Calculated properties

- Al₄AgNi₂Rh in P4/mmm: SevenNet-0 (machine-learned potential) volume 13.5 Å³ per atom
- NbAu2Ag in P4/mmm: r2SCAN+SOC density of states within about 0.2 eV of the Fermi level 0.616 states/eV per atom, mean Fermi velocity 5.271 10⁵ m/s
- K3LiO2 in Pn-3m: DFT-PBEsol hole mass (harmonic mean over directions) 3.841 m_e, highest zone-centre vibration of the computed cell 354.2 cm⁻¹
- PtNb in Amm2, uniaxial strain ∥ [001]: +1%: DFT-HSE06 lowest optical phonon at the zone centre (negative if imaginary) 79.99 cm⁻¹
- Ca₂BaS₃ in Immm: BLYP computed smallest direct gap 2.291 eV
- In₂Al₂N₂PAs in Pmm2, +2% equibiaxial strain in (100): DFT-r2SCAN longest distance from Al to its first shell of neighbours 2.018 Å, strain normal to the (100) plane -1.517 %
- Mn₅Si in R32: RPA@PBEsol (remark: doubtful: it includes the strain energy of another functional's geometry) formation energy -0.09 eV per atom
- Cu₄Ca₄SbAs₃ in I4mm, external pressure of 20 GPa: DFT-HSE06 computed band gap 0.00 eV